Computed values

r2SCAN+rVV10 predicts that La4ScS7 (Cm) has a mean La Bader volume of 21.2 Å^3, a mean Sc Bader volume of 10.9 Å^3 and a mean S Bader volume of 29.0 Å^3.